First-principles data

[PBEsol] monoclinic ordered WGe0.5Si1.5 in P21/m, #11, (010) surface, d_slab = 9.1 Å (remark: doubtful): density of states within about 0.2 eV of the Fermi level = 0.554 states/eV per atom